Simulation summary

1. free-standing (100) slab of monoclinic (P21/c) HfO2 with 5 cation layers, without adsorbed species: r2SCAN+rVV10 (remark: not checked against measurements) mean M–(μ_2-O) bond distance on the face with the higher vacuum energy level 1.97 Å, average partial charge (Bader) of O with cation coordination number 2 at the higher-vacuum-level termination -1.21 e, mean M–(μ_4-O) bond distance on the face with the higher vacuum energy level 2.23 Å, average partial charge (Bader) of O with cation coordination number 4 at the higher-vacuum-level termination -1.38 e
2. vacuum-separated ZrO2 (110) slab containing 10 cation planes and constructed from the non-centrosymmetric orthorhombic structure (space group Pca2_1), without surface passivation, polar axis along [001]: r2SCAN+rVV10 (remark: not checked against measurements) average bond length d_avg of surface O coordinated to 2 metal atoms 2.01 Å, average Bader charge of 2-fold coordinated surface O -1.26 e, average bond length d_avg of surface O coordinated to 3 metal atoms 2.12 Å, average Bader charge of 3-fold coordinated surface O -1.32 e
3. unsupported (011) nanosheet comprising 3 cationic layers of antipolar Pbca-Hf0.5Zr0.5O2, indices in the a, b, c = 10.0, 5.2, 5.1 Å setting, Hf/Zr alternating plane by plane, adsorbate-free: r2SCAN+rVV10 (remark: not checked against measurements; the film left that phase as it relaxed, and what it became depends on the search) mean M–(μ_2-O) bond distance on the face with the higher vacuum energy level 1.98 Å, average partial charge (Bader) of O with cation coordination number 2 at the higher-vacuum-level termination -1.23 e, mean M–(μ_3-O) bond distance on the face with the higher vacuum energy level 2.15 Å, average partial charge (Bader) of O with cation coordination number 3 at the higher-vacuum-level termination -1.33 e